{"compound": "ordered Hf0.25Zr0.25Ti1.5Mn", "space_group": "I4/mmm", "method": "BEEF-vdW", "average DOS within approximately ±0.4 eV of the Fermi level [states/eV per atom]": 1.284, "mixing energy relative to ZrTi3Mn2 and HfTi3Mn2 in the P4/mmm structure [meV/atom]": -0.488}
{"compound": "NiLiH3", "space_group": "Pm-3m", "system": "V_H^{×} defect, supercell size: 40 atoms", "method": "DFT-PBEsol", "remark": "doubtful", "average DOS within approximately ±0.4 eV of the Fermi level [states/eV per atom]": 0.167}
{"compound": "BiSn4Te5", "space_group": "R-3m", "system": "Bi_Te^{×} defect (site 3 of 3), supercell size: 30 atoms", "method": "SOGGA11", "average DOS within approximately ±0.4 eV of the Fermi level [states/eV per atom]": 0.366}
{"compound": "Ag3O2", "space_group": "R-3m", "method": "SCAN", "average DOS within approximately ±0.4 eV of the Fermi level [states/eV per atom]": 0.534}
{"compound": "NiPtTi6Si8", "space_group": "Pm", "system": "Ni_Si^{×} defect (site 7 of 8), supercell size: 32 atoms", "method": "DFT-PBEsol", "average DOS within approximately ±0.4 eV of the Fermi level [states/eV per atom]": 0.603}
{"compound": "CuScMg2", "space_group": "C2/m", "system": "Li_Mg defect (12-fold site), 1 of 16 replaced", "method": "DFT (LDA)", "average DOS within approximately ±0.4 eV of the Fermi level [states/eV per atom]": 0.703}
{"compound": "ordered Hf0.5Ti1.5C", "space_group": "P-3m1", "method": "HSE12s", "average DOS within approximately ±0.4 eV of the Fermi level [states/eV per atom]": 0.573}
{"compound": "Mg15Si", "space_group": "P-6m2", "system": "neutral N interstitial, 48-atom cell", "method": "DFT (LDA)", "average DOS within approximately ±0.4 eV of the Fermi level [states/eV per atom]": 0.393}
{"compound": "Ta2Si", "space_group": "I4/mcm", "system": "Cd_Si defect, 1 of 8 replaced", "method": "DFT-r2SCAN", "average DOS within approximately ±0.4 eV of the Fermi level [states/eV per atom]": 0.554}
{"compound": "L12 Rh3Ta", "system": "Pb_Ta defect, 1 of 8 replaced", "method": "rMS-RPBEl", "average DOS within approximately ±0.4 eV of the Fermi level [states/eV per atom]": 0.574}
{"compound": "Sr2Ni4SnAs3", "space_group": "P-4m2", "method": "HSE12s", "average DOS within approximately ±0.4 eV of the Fermi level [states/eV per atom]": 0.422}
{"compound": "AuPd3La2Sb4", "space_group": "P-4m2", "system": "V_Sb^{×} defect (site 1 of 3), supercell size: 30 atoms", "method": "DFT-r2SCAN", "average DOS within approximately ±0.4 eV of the Fermi level [states/eV per atom]": 0.385}
{"compound": "YRh2GaSi", "space_group": "P4/nmm", "system": "neutral Si vacancy, 30-atom cell", "method": "r2SCAN+SOC", "average DOS within approximately ±0.4 eV of the Fermi level [states/eV per atom]": 0.500}
{"compound": "GaFeMnV", "space_group": "F-43m", "system": "Ni_Mn defect, 1 of 8 replaced", "method": "DFT-r2SCAN", "remark": "doubtful", "average DOS within approximately ±0.4 eV of the Fermi level [states/eV per atom]": 0.663, "spin polarisation near the Fermi level [%]": -20.79, "net magnetic moment of the simulation cell (spin only) [μB]": 30.16, "largest atomic spin magnetic moment [μB]": 3.469}
{"compound": "CuRuO4", "space_group": "P2_1/c", "method": "MS-PBEl", "average DOS within approximately ±0.4 eV of the Fermi level [states/eV per atom]": 0.608}
{"compound": "AlTa3C2 MAX phase", "system": "Hf_Ta defect (3-fold site), x_Hf = 4.17%", "method": "DFT-HSE06", "average DOS within approximately ±0.4 eV of the Fermi level [states/eV per atom]": 0.183}
{"compound": "Ga2InAg", "space_group": "P4/mmm", "method": "DFT-r2SCAN", "average DOS within approximately ±0.4 eV of the Fermi level [states/eV per atom]": 0.353}
{"compound": "Ti3GeN2", "space_group": "P6_3/mmc", "system": "C_N defect, 1 of 16 replaced", "method": "DFT-PBEsol", "average DOS within approximately ±0.4 eV of the Fermi level [states/eV per atom]": 0.455}
{"compound": "In3YTe4", "space_group": "R-3m", "method": "MGGAC", "average DOS within approximately ±0.4 eV of the Fermi level [states/eV per atom]": 0.241}
{"compound": "LaRuGe", "space_group": "P4/nmm", "system": "neutral Ru vacancy, 24-atom cell", "method": "rev-vdW-DF2", "average DOS within approximately ±0.4 eV of the Fermi level [states/eV per atom]": 0.754}
{"compound": "Zr3Se2Te4", "space_group": "P-3m1", "system": "Sn substituting for Zr (next to 6 Te), 1 in 12", "method": "rVV10", "average DOS within approximately ±0.4 eV of the Fermi level [states/eV per atom]": 0.359}
{"compound": "AgZrHf", "space_group": "P4/nmm", "system": "V_Hf^{×} defect, supercell size: 24 atoms", "method": "MS1", "average DOS within approximately ±0.4 eV of the Fermi level [states/eV per atom]": 0.877}
{"compound": "Hf4Zr4C4N", "space_group": "C2/m", "method": "DFT (LDA)", "remark": "doubtful: the average over energy may be far from the value at the Fermi level itself, and can even change the other way", "average DOS within approximately ±0.4 eV of the Fermi level [states/eV per atom]": 0.380}
{"compound": "MoCrCN", "space_group": "P-3m1", "method": "optB88-vdW", "average DOS within approximately ±0.4 eV of the Fermi level [states/eV per atom]": 0.402}
{"compound": "Ti2Hf5C7", "space_group": "P-1", "system": "Na_Hf defect (site 3 of 3), 1 of 10 replaced", "method": "HISS", "average DOS within approximately ±0.4 eV of the Fermi level [states/eV per atom]": 0.212}
{"compound": "Y12In3Al", "space_group": "P4/mmm", "system": "neutral In vacancy (site 1 of 2), 32-atom cell", "method": "r2SCAN+D3(BJ)", "average DOS within approximately ±0.4 eV of the Fermi level [states/eV per atom]": 1.296}
{"compound": "RbPd2F5", "space_group": "Imma", "method": "r2SCAN+SOC", "average DOS within approximately ±0.4 eV of the Fermi level [states/eV per atom]": 0.519}
{"compound": "ZrY4N5", "space_group": "I4/m", "method": "vdW-DF-cx", "average DOS within approximately ±0.4 eV of the Fermi level [states/eV per atom]": 0.148}
{"compound": "GeSi6C", "space_group": "Amm2", "method": "TASK", "average DOS within approximately ±0.4 eV of the Fermi level [states/eV per atom]": 0.062}
{"compound": "Pd3IrGe2Si2", "space_group": "Pm", "system": "Bi_Ge defect (site 1 of 2), 1 of 8 replaced", "method": "DFT-HSE06", "average DOS within approximately ±0.4 eV of the Fermi level [states/eV per atom]": 0.211}
{"compound": "ordered NbWS1.5Se2.5", "space_group": "Pm", "system": "P_Se defect (site 1 of 5), 1 of 10 replaced", "method": "HISS", "average DOS within approximately ±0.4 eV of the Fermi level [states/eV per atom]": 0.285}
{"compound": "GaRu4Nb3", "space_group": "R-3m", "method": "DFT-PBEsol", "average DOS within approximately ±0.4 eV of the Fermi level [states/eV per atom]": 0.882, "polycrystalline shear modulus in the Voigt-Reuss-Hill approximation [GPa]": 44.25, "Hill Young's modulus EH [GPa]": 125.5, "elastic tensor component C11 [GPa]": 365.6, "elastic tensor component C12 [GPa]": 208.3, "elastic tensor component C13 [GPa]": 190.3}